Ca2 P1 Pd2 Pt6 (#8), gallium dopant on a platinum site (8-fold site), 1 in 18 by DFT (r2SCAN) → density of states within about 0.4 eV of the Fermi level 0.422 states/eV per atom
Ag3 Sn1 (#139) by BEEF-vdW → density of states within about 0.4 eV of the Fermi level 0.297 states/eV per atom